DFT results

L10 iron palladium
functional: r²SCAN
E_f: -0.12 eV atom⁻¹